| crystal | symmetry | case | functional | remark | result |
|---|---|---|---|---|---|
| amorphous Ta3N5 | - | reaction Ta-N + NH3 → Ta-NH2 + H-N of one molecule with one Ta-N bond, at one 2.2 Å bond picked for a low transition state and for a low product, with the attacked Ta bonded to 6 N, and the leaving N to 3 Ta at angles of 94° and 172° to the bond | r2SCAN+rVV10 | a learned potential made the glass; the attacked bond doesn't fully break | calculated zone-center band gap of the transition-state supercell 1.65 eV; calculated HOMO–LUMO gap of the product cell at Γ 1.66 eV |
| amorphous SiO2 with 4.1 OH/nm² | - | band of the torsion of OH bonded to Si (mixed with the motion of the slab's own bonds; skeletal bend at Si bonded to four O; one mode per cell) at the reacting site after the step O-H* + SiMe3(NEt2) → O-SiMe2(NEt2)* + CH4, 1.5 nm² surface cell | r2SCAN+rVV10 | such values missed their lab check in r2SCAN+rVV10; one small patch, and a learned potential made the glass; the product may have lower forms; less sure, as it couples to atoms that were held | band position (harmonic approximation) 787 cm^-1 |
| beta-Si3N4 | P63/m | Rh on Si's site, charge 0, spin 1/2, about Cs symmetry, nucleus: Rh with 4 N at 1.84 to 2.00 Å, part of the defect and with the most spin | DD-PBE0 on HSE06 geometries | transition-metal guests' couplings missed their lab check; the orbital term is left out, and may be large | isotropic ¹⁰³Rh hyperfine coupling a 33.4 MHz; anisotropic ¹⁰³Rh hyperfine constant b (A∥ = a + 2b) 16.7 MHz |
| RuH2(PF3)4* → RuH2(PF3)3* + PF3* on Al/Ru-terminated RuAl(110) | - | - | r2SCAN+rVV10//rev-vdW-DF2 | the same calculation in rev-vdW-DF2 missed its lab check; a pose with a barely broken bond is lower; only an estimate, as no saddle converged; the slab's lower magnetic state isn't used | reaction barrier measured from the adsorbed reactant 0.28 eV |